DFT results

Within rev-vdW-DF2, a Si₂Cl₆ adsorbate on Si-terminated Mo₃Si(110) bearing 5.9 Br atoms nm⁻² (periodic surface cell of 1.35 square nanometres) is found to have a Cl–Si bond length in the adsorbate of 2.05 Å and a Si–Si bond distance in the adsorbate of 2.37 Å.
Within rev-vdW-DF2, SiH2Cl2 adsorbed on Si-terminated TaSi2(10-12) precovered with 7.9 CH3O per nm² (1.53 nm² cell) (remark: the surface itself rearranges; the layer rearranges into a lower form than its reference; an adsorbed state may be short-lived; it may split as it lands; the layer has a lower arrangement that the search missed; the search may have missed a lower arrangement of the layer; may include a further rebuilding of the surface) is found to have a Cl–Si bond length in the adsorbate of 2.06 Å and a Si–H bond length in the adsorbate of 1.48 Å.